| formula | symmetry | case | method | remark | result |
|---|---|---|---|---|---|
| MoO6Y2 | I41/acd | neutral Mo monovacancy, Mo-rich | r2SCAN | - | formation enthalpy 11.03 eV |
| YScAl2 | P4/mmm | (100) surface, ending in 2 Al over YSc | r2SCAN | - | WF 3.94 eV |
| zinc-blende AlAs | F-43m | Be on Al's site next to C on As's site | HSE06 | Be_Al–C_As(0) may not be converged | M_tot (q = 0) 0 μ_B |
| Ba2PtZn2 | C2/m | (100) surface, ending in Ba over Zn | r2SCAN | - | surface energy γ 0.56 J/m2 |